With LAK on r2SCAN geometries, we obtain for an O atom (bonded to 3 Ga; 3.66 Å from the defect) at an O vacancy holding two H (charge +2; as one H on metal and a hydroxyl; the missing O was bonded to 3 Ga and 1 Zn; nearest metals Ga at 1.8 Å, Ga at 2.0 Å, Ga at 2.4 Å, Zn at 2.7 Å and Ga at 3.5 Å) in a-InGaZnO (In:Ga:Zn = 1:4:1) (remark: such values missed their lab check; a learned potential made the glass) a quadrupole coupling C_Q of ¹⁷O of 4.45 MHz.

Calculations on an O atom (bonded to 2 In and 1 Ga; 3.48 Å from the defect) at interstitial H (charge -1; as H on metal; nearest metals Ga at 1.8 Å, In at 1.9 Å, In at 3.0 Å, In at 3.6 Å and In at 3.7 Å) in amorphous In-Ga oxide (In:Ga = 1:1) with LAK on r2SCAN geometries (remark: such values missed their lab check; a learned potential made the glass; usually not the lowest form at this charge; includes a lasting rearrangement of the glass; the sign means little, as η is near 1) yield a quadrupole coupling C_Q of ¹⁷O of -3.96 MHz.

Calculations on an O atom (bonded to 2 Ga and 1 Zn; 2.99 Å from the defect) at an O vacancy (charge +2; the missing O was bonded to 3 Ga; nearest metals Ga at 2.0 Å, Ga at 2.2 Å, Ga at 2.2 Å, Ga at 3.1 Å and Ga at 3.6 Å) in amorphous Ga-Zn oxide (Ga:Zn = 5:1) with LAK on r2SCAN geometries (remark: such values missed their lab check; a learned potential made the glass) yield a quadrupole coupling C_Q of ¹⁷O of 5.07 MHz.

With r²SCAN, we obtain for an O atom (bonded to 3 In; 3.11 Å from the defect) at an O vacancy (charge 0; the missing O was bonded to 1 In and 2 Ga; nearest metals Ga at 1.5 Å, In at 1.9 Å, Ga at 2.4 Å, In at 3.2 Å and Ga at 3.6 Å) in amorphous In-Ga oxide (In:Ga = 1:2) (remark: such values missed their lab check; a learned potential made the glass) a quadrupole coupling C_Q of ¹⁷O of 4.09 MHz and a field-gradient asymmetry η of 0.28.

With HSE06 on r2SCAN geometries, we obtain for an O atom (bonded to 2 Ga and 1 Zn; 3.51 Å from the defect) at interstitial H (charge -1; as a hydroxyl; nearest metals Zn at 2.4 Å, Zn at 2.5 Å, Ga at 2.6 Å, Ga at 2.8 Å and Zn at 3.0 Å) in amorphous gallium zinc oxide with an atomic Ga:Zn ratio of 1:1 (remark: such values missed their lab check; a learned potential made the glass; metals trap two of the electrons; includes a lasting rearrangement of the glass) a quadrupole coupling C_Q of ¹⁷O of -5.30 MHz.

With LAK on r2SCAN geometries, we obtain for an O atom (bonded to 1 Ga and 2 Zn at 1.84 to 2.03 Å) in amorphous gallium zinc oxide with an atomic Ga:Zn ratio of 1:2 (undefected host, quenched structure no. 6) (remark: such values missed their lab check; a learned potential made the glass) a quadrupole coupling C_Q of ¹⁷O of 3.79 MHz.

With r²SCAN, we obtain for an O atom (bonded to 3 In and 1 Zn; 3.33 Å from the defect) at an O vacancy holding one H (charge +1; as H on metal; the missing O was bonded to 3 In; nearest metals In at 2.1 Å, In at 2.2 Å, In at 2.5 Å, Zn at 3.1 Å and Zn at 3.1 Å) in amorphous In-Zn oxide (In:Zn = 2:1) (remark: such values missed their lab check; a learned potential made the glass) a quadrupole coupling C_Q of ¹⁷O of 3.15 MHz and a field-gradient asymmetry η of 0.74.

With r²SCAN, we obtain for an O atom (bonded to 3 In; 3.25 Å from the defect) at interstitial H (charge +1; as a hydroxyl; nearest metals Zn at 2.4 Å, Zn at 2.4 Å, Zn at 2.5 Å, In at 2.7 Å and Zn at 2.8 Å) in a-InGaZnO (In:Ga:Zn = 1:1:2) (remark: such values missed their lab check; a learned potential made the glass; includes a lasting rearrangement of the glass) a quadrupole coupling C_Q of ¹⁷O of 6.23 MHz and a field-gradient asymmetry η of 0.11.

With HSE06 on r2SCAN geometries, we obtain for an O atom (bonded to 2 In and 1 Zn; 2.99 Å from the defect) at an O vacancy with one H 2.7 Å away (charge -1; as H on metal; the missing O was bonded to 2 In and 2 Zn; the metals nearest to the vacant site are In at 1.7 Å, Zn at 1.9 Å, In at 2.0 Å, Zn at 2.7 Å and Ga at 3.6 Å) in amorphous In-Ga-Zn oxide (In:Ga:Zn = 5:1:6) (remark: such values missed their lab check; a learned potential made the glass; it may ionize in a larger cell; metals trap two of the electrons, and in HSE06 such forms are almost never as stable as charge +1) a quadrupole coupling C_Q of ¹⁷O of 4.44 MHz.

Calculations on an O atom (bonded to 3 In; 1.83 Å from the defect) at interstitial H (charge +1; as a hydroxyl; nearest metals In at 2.5 Å, In at 2.6 Å, In at 2.7 Å, In at 2.8 Å and In at 3.0 Å) in In2O3 in the amorphous phase with HSE06 on r2SCAN geometries (remark: such values missed their lab check; a learned potential made the glass) yield a quadrupole coupling C_Q of ¹⁷O of 4.00 MHz.

Calculations on an O atom (bonded to 1 In and 3 Zn; 3.65 Å from the defect) at an O vacancy holding one H (charge -1; as H on metal; the missing O was bonded to 1 In and 3 Zn; nearest metals Zn at 1.6 Å, Zn at 1.9 Å, In at 2.1 Å, Zn at 2.5 Å and Zn at 3.1 Å) in amorphous indium zinc oxide with an atomic In:Zn ratio of 1:5 with r²SCAN (remark: such values missed their lab check; a learned potential made the glass; it may ionize in a larger cell; metals trap two of the electrons, and in HSE06 such forms are almost never as stable as charge +1) yield a quadrupole coupling C_Q of ¹⁷O of -2.60 MHz and a field-gradient asymmetry η of 0.82.

With r²SCAN, we obtain for an O atom (bonded to 2 In, 1 Ga and 1 Zn; 3.15 Å from the defect) at an O vacancy holding one H (charge -1; as H on metal; the missing O was bonded to 1 In, 2 Ga and 1 Zn; nearest metals Ga at 1.8 Å, In at 1.9 Å, Ga at 2.3 Å, Zn at 2.3 Å and Ga at 3.5 Å) in a-InGaZnO (In:Ga:Zn = 3:2:1) (remark: such values missed their lab check; a learned potential made the glass; metals trap two of the electrons, and in HSE06 such forms are almost never as stable as charge +1) a quadrupole coupling C_Q of ¹⁷O of 2.54 MHz and a field-gradient asymmetry η of 0.51.